| compound | space group | case | functional | remark | surface energy per unit area [J/m^2] |
|---|---|---|---|---|---|
| Sc3MoO6 | R-3 | (21-31) surface | r2SCAN+U | - | 1.45 |
| Ti2WRe5 (01-18) | R-3m | - | r2SCAN | - | 3.23 |
| ZnAlNOF6 (011) | Pnma | - | r2SCAN+rVV10 | - | 0.58 |
| Na3BeF5 (310) | I4/mcm | - | r2SCAN | perhaps lowered by a distortion | 0.54 |
| Cu15Zn8GeS24 (10-12) | P3m1 | - | r2SCAN | - | 0.56 |
| AgNbO3 | R3c | (01-12) surface | r2SCAN | - | 0.86 |
| Rb3Mo2N5 | R-3c | (11-20) surface | r2SCAN | - | 0.83 |
| Cs2Li2HfO4 (001) | P4_2/mcm | - | r2SCAN | perhaps lowered by a distortion | 1.24 |
| Na3In2Hf4N8F (0001) | P-3m1 | - | r2SCAN | - | 1.08 |
| Lu4Zr3O12 (01-2) | P-1 | - | r2SCAN | - | 1.07 |
| inverse perovskite Sc3InN (210) | - | - | r2SCAN | - | 1.85 |
| NaGaSnP2 (10-17) | P6_3mc | - | r2SCAN+rVV10 | may be polar | 0.88 |
| ScAlO3 (scandium aluminate) | R3c | (01-12) surface plane | r2SCAN | - | 1.64 |
| PbLa2S4 (100) | I-42d | - | r2SCAN | - | 0.49 |
| Rb6PdGe4Cl24 (001) | C2/m | - | r2SCAN+rVV10 | - | 0.07 |
| SrSiTeO6 | P312 | (10-12) surface | r2SCAN | may be polar | 1.12 |
| HfAlCN | P3m1 | (01-12) surface | r2SCAN | - | 1.89 |
| Ba3MgTe2S3 (10-10) | P6_3/m | - | r2SCAN+rVV10 | - | 0.39 |
| Mg4VO5 (310) | I4/m | - | r2SCAN+U | - | 1.15 |
| Sc7Sb9S24 (1-10) | P1 | - | r2SCAN | - | 0.45 |
| GeSiB38As38 (10-10) | P1 | - | r2SCAN | may be polar | 1.81 |
| Sc4Sb4SeS11 | P1 | (100) surface | r2SCAN | - | 0.43 |
| Ru5Si3 (110) | P4/mmm | - | r2SCAN | - | 2.05 |
| Bi8TiF6 (11-1) | P2_1/m | - | r2SCAN | - | 0.12 |